When the gas-phase dissociation W(CO)5(py)⁺ → W(CO)4(py) + CO⁺ (py: pyridine) is calculated with ωB97M-V//ωB97X-D3(BJ) (remark: not checked against measurements; far from the other functionals), the energy of dissociation at 0 K is 9.06 eV.
We ran LAK on r2SCAN geometries on crystalline BP (F-43m) containing 3.12 Si_P impurities per hundred P sites (1.3×10²¹ cm⁻³) (periodic array of neutral dopants, at the undoped r2SCAN lattice, no spin-orbit coupling) (remark: the same calculation in HSE06 missed its lab check) and found that its calculated change in Eg on adding as many holes to the undoped host in jellium is 0.021 eV, its hole optical effective mass (undoped host, same hole concentration, jellium background) is 0.420 m0 and its unscreened plasmon energy of the undoped host at matched hole density in a homogeneous neutralizing background is 2.10 eV.
We ran PBEsol ΔSCF on r2SCAN geometries on the Sn-vacancy pair (Sn_{In}–V_{As}) in CuAu-type In0.5Ga0.5As (In and Ga in alternate (001) planes (the real alloy is mostly random), charge 0, atom: In with 3 As at 2.71 to 2.93 Å, 1 Ga at 2.90 Å and 1 Sn at 3.23 Å, 1.8 Å from the defect) (remark: such values missed their lab check, which had only other elements; one k-point can split like atoms by about 0.3 eV) and found that its change in indium 3d binding energy from its perfect-crystal value is -0.11 eV.
We ran HSE06 on r2SCAN geometries on an O atom (bonded to 2 In and 1 Ga; to 1 In and 2 Ga without the defect; 2.44 Å from the defect) at interstitial H (charge +1; as a hydroxyl; nearest metals Zn at 2.3 Å, Zn at 2.5 Å, In at 2.6 Å, In at 2.8 Å and In at 2.8 Å) in amorphous multicomponent oxide with In, Ga and Zn cations in a mole ratio of 3:1:1 (remark: such values missed their lab check; a learned potential made the glass; includes a lasting rearrangement of the glass) and found that its ¹⁷O quadrupolar coupling constant C_Q is 5.87 MHz.
We ran r2SCAN+rVV10//rev-vdW-DF2 on adsorbed HF on tetragonal WSi2(112) (Si termination, 16.9 F/nm² preadsorbed) (1.24 nm² cell) (remark: the same calculation in rev-vdW-DF2 missed its lab check on clean surfaces; the surface itself rearranges; the layer has a lower arrangement that the search missed; may include a further rebuilding of the surface) and found that its adsorption energy (negative values indicate binding) is -0.28 eV and its change in adsorption energy relative to the clean surface (positive = weaker binding) is 0.03 eV.
When the reaction MoI4* + Si* → MoI3* + SiI* on Mo(110) precovered with 10.7 Si per nm² (1.12 nm² cell) is calculated with harmonic transition-state theory on rev-vdW-DF2 (remark: this method missed its lab check on clean surfaces' barriers; an adsorbed state may be short-lived; a lower path, on which other bonds change too, may exist; may be too fast, as any rise to the separated fragments isn't counted), the log10 of the forward reaction rate per site in s⁻¹ at unit coverages and 200 °C is 5.5, the log10 of the forward reaction rate per site in s⁻¹ at unit coverages and 300 °C is 6.6 and the log10 of the forward reaction rate per site in s⁻¹ at unit coverages and 400 °C is 7.5.
When Ti-for-Se substitution in a freestanding monolayer of InSe is calculated with dielectric-dependent range-separated hybrid r2SCAN (remark: the defect holds the carrier little better than the perfect sheet does; the same atoms are lower as another defect; such values missed their lab check), the charge-state transition level (+2/+1) referenced to the VBM is -0.07 eV, the charge-state transition level (+2/+1) under the CBM is 3.25 eV and the (+2/+1) charge transition level relative to the vacuum level is -7.02 eV.
When interstitial F in bixbyite In2O3 (Ia-3) (net spin 1 μB at charge 0 and 0 μB at charge -1) is calculated with DD-r2SCAN (remark: one vibration describes it poorly; from an extrapolated curve; such values missed their lab check), the electron–phonon coupling strength (Huang–Rhys factor) in charge state 0, from the geometry of charge state -1 is 56.
When the gas-phase reaction MoO2(acac)2 + SiH(NH2)3 → MoH(O)(OSi(NH2)3)(acac)2 (second reactant: a molecular model of a hydride on nitride; surface modeled: silicon nitride; acac: acetylacetonate) is calculated with PBE0-D3(BJ)//ωB97X-D3(BJ) (remark: not checked against measurements; a species has a lower, rearranged form), the ΔH of reaction at 298 K is -37.3 kJ mol⁻¹.
When an O atom (bonded to 2 In and 1 Ga; 3.12 Å from the defect) at an O vacancy holding one H (charge -1; as H on metal; the missing O was bonded to 2 In and 2 Ga; nearest metals Ga at 1.6 Å, Ga at 1.7 Å, In at 2.5 Å, In at 2.9 Å and In at 3.5 Å) in amorphous In-Ga-Zn oxide (In:Ga:Zn = 3:2:1) is calculated with HSE06 on r2SCAN geometries (remark: such values missed their lab check; a learned potential made the glass; metals trap two of the electrons, and in HSE06 such forms are almost never as stable as charge +1; includes a lasting rearrangement of the glass), the ¹⁷O quadrupolar coupling constant C_Q is 5.35 MHz.
When the ligand transfer F* + BI3 → I* + BFI2, which hands I to a top Zn atom (originally bonded to 4 F and 1 O) on fluorinated wurtzite ZnO (10-10) surface with an F coverage of 11.9 nm⁻² (1.34 nm² cell) is calculated with rev-vdW-DF2//r2SCAN+rVV10 (remark: not checked against measurements; the product has a lower form; the surface is metastable, as it has a lower form), the reaction energy ΔE = E(separated products) − E(separated reactants) is -0.66 eV and the E_des of the gaseous product is 0.59 eV.
When a C atom (in C3H9Si; bonded to 3 H and Si; one of 3 alike) of the adsorbed product of the step O-H* + SiMe3(NMe2) → O-SiMe3* + HNMe2 on dehydrated amorphous SiO2 with strained, exposed Si sites and 1.4 free OH/nm² (coverage 0.69 per nm²) is calculated with r2SCAN ΔSCF on r2SCAN+rVV10 geometries (remark: not checked against measurements; one small patch, and a learned potential made the glass; the surface is metastable, as it has a lower form; the product may have lower forms), the C 1s core-level shift relative to C bonded to 3 H and one Si in gas-phase SiMe3(NMe2) is -0.06 eV.
We ran DFT-r2SCAN on vanadium interstitial migration in Ti5Si3 (P63/mcm) and found that its V magnetic moment in the lowest-energy configuration is 0 μB, its relaxation volume Ω_rel of the lowest-energy state is 13.2 Å3, its closest V-Ti contact in the lowest-energy structure is 2.44 Å and its closest V-Si contact in the lowest-energy structure is 3.15 Å.
We ran DFT-r2SCAN on the recoil ejection of H from the surface of Si(110), with one H on each top Si atom, then modified (added H: 6.4 per nm²) (kick along the outward normal to the H atom, which has 1 H-Si bond to the surface and is outermost, 1.25 nm² cell at 0 K) (remark: Bader's method divides the host's own bonds unreliably) and found that its mean Bader charge on the bonded Si neighbors before the kick is 1.92 e.
We ran HSE06 on r2SCAN geometries on an O atom (bonded to 2 In and 1 Ga; 2.47 Å from the defect) at an O vacancy with one H 4.4 Å away (charge +1; as H on metal; the missing O was bonded to 1 In and 2 Ga; the metals nearest to the vacant site are Ga at 2.1 Å, Ga at 2.5 Å, In at 2.7 Å, In at 3.1 Å and Ga at 3.2 Å) in In-Ga-O in the amorphous phase (In:Ga at. ratio 2:1) (remark: such values missed their lab check; a learned potential made the glass) and found that its ¹⁷O quadrupolar coupling constant C_Q is 4.91 MHz.
When the Al-Hf pair (Al_{Y}–Hf_{Y}) in cubic Y2O3 (charge 0, spin 1/2, on the Y site with 6 O at a mean 2.28 Å and the Y site with 6 O at a mean 2.28 Å, about C1 symmetry, nucleus: Hf with 6 O at 2.00 to 2.20 Å, part of the defect, 5.19 Å from the atom with the most spin) is calculated with PBEsol on HSE06 geometries (remark: hardly checked against measurements for such a metal; the isotropic part lacks core polarization), the Hf-177 isotropic HFCC is 21.4 MHz and the axial part (A∥ − A_iso)/2 of the ¹⁷⁷Hf hyperfine tensor is 0.14 MHz.
When the aqueous cleavage of the Si-N bond of Si(OH)3-N(SiH3)2 (a cluster model of silicon nitride) by acetic acid (3 further explicit waters, etchant at 1 mol/L, associative path) is calculated with PBE0-D3(BJ)/SMD//B3LYP-D4 (remark: this method missed its lab check; the change with temperature is unreliable; ωB97M-V's Si-N barriers are far below those from measured etch rates), the log10 k (Eyring, per bond, k in s⁻¹, 80 °C, 1 M etchant) is -0.1.
When interstitial N at the Σ5 (310)[001] symmetric tilt grain boundary in fluorite NiSi2 (one solute atom per 0.92 nm²) is calculated with DFT-r2SCAN (remark: not checked against measurements; may depend strongly on the coverage; the fracture surfaces are metastable; the cut leaves faces that lie above the crystal's plain ones), the Δ(2γ_int) per solute atom in the Rice-Wang model, solute in the as-cleaved position (negative = embrittling) is 0.29 eV, the change in work of separation per unit area (solute left in its as-cleaved position) is 0.05 J/m2 and the E_seg^FS of an interstitial solute from bulk NiSi2, solute kept at its as-cleaved position (negative = bound) is -1.67 eV.
We ran DFT-r2SCAN on interstitial Os in TiAlN2 (I41/amd) (an ordered alloy) (remark: not checked against measurements) and found that its Os defect formation energy (reference: elemental bulk Os) is 10.55 eV.
When PH adsorbed on Mo/Si-terminated tetragonal MoSi2(110) is calculated with rev-vdW-DF2, the net adsorbate charge (Bader partitioning of the electron density) is -1.02 e, the adsorption-induced work function change at a coverage of one adsorbate per 1.25 nm² is -0.15 eV and the wavenumber of the stiffest harmonic adsorbate mode is 2226 cm^-1.
We ran DFT-HSE06 on the Sc-H pair (Sc_{Hf}–H_{i}) in m-HfO2 (charge +1, spin 1/2, about C1 symmetry) and found that its net unpaired spin on all hydrogen atoms combined is 0.00 electrons, its net unpaired spin on all hafnium atoms combined is -0.03 electrons, its net unpaired spin on all oxygen atoms combined is 1.04 electrons and its net unpaired spin on all scandium atoms combined is -0.01 electrons.
We ran harmonic transition-state theory on optB88-vdW//rev-vdW-DF2 on the reaction SiH2I2* → SiHI2* + H* on Co/Si-terminated CoSi(100) precovered with 1.3 iPr-amd per nm² (1.56 nm² cell, iPr-amd: N,N'-diisopropylacetamidinate) (remark: the same calculation in rev-vdW-DF2 missed its lab check on clean surfaces' barriers; a bond is so stretched that an adsorbate may be little more than its pieces) and found that its log10 of the reverse rate constant in s⁻¹ at 300 °C, per site at unit coverages is 6.0.
When an O atom (neighbours Ga at 1.87 Å (which has 4 O), Zn at 1.90 Å (4 O), Zn at 2.03 Å (4 O); 3.64 Å from the defect) at an O vacancy (charge 0; the missing O was bonded to 1 Ga and 2 Zn; nearest metals Zn at 1.3 Å, Ga at 1.6 Å, Zn at 2.2 Å, Zn at 3.4 Å and Ga at 3.4 Å) in Ga-Zn-O in the amorphous phase (Ga:Zn at. ratio 1:2) is calculated with DFT-r2SCAN (remark: not checked against measurements; a learned potential made the glass; with the core hole its sign may differ), the O 1s binding energy shift without final-state effects, relative to the O average in the defect-free film is -0.59 eV and the O 1s binding energy shift in the initial-state approximation, relative to the same atom without the defect is -0.65 eV.
We ran PBEsol on HSE06 geometries on substitutional Mn on the Ga site in zincblende GaAs (F-43m) (charge -1, spin 5/2, about Td symmetry, nucleus: As with 3 Ga at 2.42 Å and 1 Mn at 2.51 Å, 2.51 Å from the atom with the most spin, mean of 4 alike) and found that its eQV_zz/h at the ⁷⁵As nucleus is -81.1 MHz and its local spin population from Voronoi analysis is 0.038 electrons.
When an O atom (bonded to 4 Zn; 2.69 Å from the defect) at an O vacancy holding one H (charge +1; as H on metal; the missing O was bonded to 5 Zn; nearest metals Zn at 2.1 Å, Zn at 2.1 Å, Zn at 2.4 Å, Zn at 2.4 Å and Zn at 2.8 Å) in Ga-Zn-O in the amorphous phase (Ga:Zn at. ratio 1:5) is calculated with DFT-r2SCAN (remark: such values missed their lab check; a learned potential made the glass), the ¹⁷O quadrupolar coupling constant C_Q is -3.13 MHz and the quadrupolar asymmetry parameter ηQ is 0.65.
We ran r2SCAN+rVV10//rev-vdW-DF2 on the elementary reaction HfI4(ads) + SiH3(ads) → HfI3(ads) + SiH3I(ads) on the Si-terminated (210) surface of HfSi in the b < c < a setting (remark: the same calculation in rev-vdW-DF2 missed its lab check) and found that its activation barrier with respect to the separately adsorbed reactants is 0.69 eV.
We ran DFT-HSE06 on the C-Ti pair (C_{O}–Ti_{Zr}) in monoclinic ZrO2 (charge +1, spin 1/2, on the O site with 3 Zr at a mean 2.09 Å, about C1 symmetry, nucleus: Zr with 6 O at 2.04 to 2.28 Å and 1 C at 2.69 Å, 2.69 Å from the atom with the most spin) (remark: hardly checked against measurements for such a metal; this charge is never the stable one; the isotropic part lacks core polarization) and found that its b(⁹¹Zr) (axial hf coupling, A∥ = a + 2b) is -2.16 MHz.
When NH3-facilitated water attack on cluster-modeled SiO2 (Si(OH)F2-OSi(OH)3) with Si-O bond rupture in an aqueous medium (3 further explicit waters, etchant at 1 mol/L, associative path) is calculated with ωB97M-V/SMD//B3LYP-D4 (remark: this method missed its lab check), the electronic energy change on forming the reactant complex from the isolated reactants is -96.7 kJ mol⁻¹, the electronic energy of TS1 (Si–O bond formation and H transfer) relative to the separated reactants is -62.6 kJ mol⁻¹, the electronic energy change on forming the intermediate adduct from the isolated reactants is -118.2 kJ mol⁻¹, the TS2 electronic energy (Si-O bond breaks, vs. free reactants) is -52.3 kJ mol⁻¹ and the relative electronic energy of the product complex (separated reactants set to zero) is -78.0 kJ mol⁻¹.
We ran binary-encounter-Bethe (BEB) theory on G0W0 levels//ωB97X-D3(BJ) on gaseous HfCl3(OSiMe3) (name: trichloro(trimethylsiloxo)hafnium) (remark: not checked against measurements) and found that its Maxwellian electron-impact ionization rate coefficient at Te = 2 eV is 4.3e-16 m³/s, its Maxwellian electron-impact ionization rate coefficient at Te = 3 eV is 4.5e-15 m³/s, its Maxwellian electron-impact ionization rate coefficient at Te = 5 eV is 3.4e-14 m³/s and its Maxwellian electron-impact ionization rate coefficient at Te = 10 eV is 1.9e-13 m³/s.
We ran ωB97M-V/SMD//B3LYP-D4 on the breaking of the Si-Ge bond in a cluster model of SiGe, SiH2(GeH3)-GeH3, on reaction with HF2⁻ in the aqueous phase (6 further explicit waters, etchant at 1 mol/L, associative path) (remark: this method missed its lab check; no saddle was found, so a constrained structure stands in for it) and found that its Gibbs energy of the Si–Ge cleavage transition state (TS2) at 25 °C measured from the reactants at infinite separation is 84.2 kJ mol⁻¹ and its ΔG(TS3) vs. separated reactants (Si–F formation, H transfer, 25 °C) is 86.7 kJ mol⁻¹.
When vacancy-compensated La-doped Pca2₁ HfO2, La on 6.25% of cation sites and vacancies on 1.56% of O sites (clamped to the polar phase's (111) plane at +3% biaxial strain, in its own lowest orientation, one quasi-random Hf30La2O63 cell) is calculated with r2SCAN+rVV10, the mean Bader charge on La atoms is 2.15 e, the mean Bader charge on Hf atoms is 2.73 e and the mean Bader charge on O atoms is -1.37 e.
We ran DD-PBE0 on fluorine substituting for oxygen in amorphous InGaZnO4 generated with a cooling rate of 270 K/ps (at an O site originally bonded to Zn at 1.93 Å, In at 2.06 Å, In at 2.13 Å) (remark: a learned potential made the glass; not checked against measurements; one site in one model) and found that its Fermi level, counted upwards from the conduction band minimum, at which the ion takes two electrons and parts into a neutral O vacancy and a distant ion (charge +1) is 0.40 eV.